Within transition-state theory on rev-vdW-DF2//r²SCAN+rVV10, MoOF4 adsorbed on a full inhibitor layer of bis(dimethylamino)dimethylsilane (bound by SiMe2(NMe2)2 + H* → SiC4H12N* + C2H7N; 2.1 per nm²) on OH-terminated amorphous SiO2 (4.1 OH nm⁻²) (1.45 nm² surface unit cell, gas-phase pressure of 10 Pa) (remark: not checked against measurements; one patch of a glass that a learned potential made; the slab has a lower form; with estimated vibrations) is found to have a log10 of the equilibrium fractional coverage by the intact molecule, ignoring reactions (400 °C) of -7.2.